[RPBE//r2SCAN+rVV10] Si(100)-(2×1), with one Cl on each dimer atom, etch step (*O)2(*SiCl)SiCl + Cl(g) → (*O)(*SiCl)SiCl2 + *O• (Cl• breaking the Si-O back bond, from the Si side; O inserted in two of its back bonds), 1.18 nm² cell (remark: r2SCAN+rVV10 missed its lab check on barriers; a lower path may exist; any barrier to the etchant's arrival is left out; its electronic state is in doubt; other bonds change too; semilocal DFT tends to lower or remove radicals' barriers; the saddle covers only a later part of the step): ΔE‡ relative to the initial state = 0.24 eV
[r2SCAN+rVV10] fluorinated (-111) surface of monoclinic HfO2 with 18.3 F atoms per nm², ligand transfer F* + SiH4 → H* + SiH3F, which hands H to a top Hf atom (originally bonded to 5 F and 3 O), A = 1.31 nm² per surface cell (remark: this method missed its lab check on barriers; the starting site has a lower form; the surface is metastable, as it has a lower form): forward activation barrier starting from the adsorbed reactant = 1.06 eV, ETS relative to the separated reactants = 0.78 eV, backward barrier from the adsorbed product state = 0.05 eV